Computed values

Crystal	Symmetry	Functional	Colour CIELAB (L*)	Colour CIELAB (a*)	Colour CIELAB (b*)	Colour CIELAB (C*)
SrCa2InN	No. 123	r2SCAN+rVV10	59	1	2	2
RaAg6Se4	No. 139	r2SCAN meta-GGA	62	-1	4	5
Cu6Au2Ge	No. 10	r2SCAN meta-GGA	86	0.00	7	7
CaMg11Rh	No. 12	r2SCAN meta-GGA	88	1	0.00	1
Tb3Pt2Ga9	Immm	r2SCAN meta-GGA	79	1	0.00	1
BaPdZn6	No. 123	r2SCAN meta-GGA	88	0.00	4	4
FeCo8	I4/mmm	r2SCAN meta-GGA	83	-1	7	7
ordered SrSn0.5Ge0.5	No. 11	r2SCAN meta-GGA	72	-1	0.00	1
Ca3LaTl4	No. 166	r2SCAN meta-GGA	82	3	1	3
IrCuZn2	Cmmm	r2SCAN meta-GGA	77	2	5	5
BaAu2SnSb	No. 119	r2SCAN+rVV10	77	9	11	14
CaAs2	No. 62	r2SCAN meta-GGA	69	1	-4	4
Pt2GaSn	No. 187	r2SCAN meta-GGA	80	2	8	8
Ba4CaB3N6	Im-3m	r2SCAN meta-GGA	36	3	-8	8
Ta3Al2Si4	No. 5	r2SCAN meta-GGA	73	2	0.00	2
PdAg2Zn4	P2/m	r2SCAN meta-GGA	88	3	6	7
HfZrAgAu	No. 99	r2SCAN meta-GGA	79	-2	-5	5
Zr4C3	No. 12	r2SCAN meta-GGA	70	1	2	3
ZrMnPt2	I4/mmm	r2SCAN meta-GGA	78	4	5	6
Hf3Sn	No. 194	r2SCAN meta-GGA	76	2	2	3
TaV2C2	R-3m	r2SCAN meta-GGA	78	1	2	2
Mg6Ag5Zn	P2/m	r2SCAN meta-GGA	92	-2	-2	3
CaAg3Ga2	P6/mmm	r2SCAN meta-GGA	85	-1	-2	3
InGa5Sn	No. 123	r2SCAN meta-GGA	95	0.00	0.00	1